DFT results

## δ-WN, [0001], [1-100] shear strain component = +1.5%
HISS results
remark: without LO-TO splitting
highest phonon wavenumber at q = 0 (without LO–TO splitting): 529 cm^-1

## Sr₄SeS₂Te in No. 47
DFT (r2SCAN) results
mh* (harmonic average over directions): 0.475 m0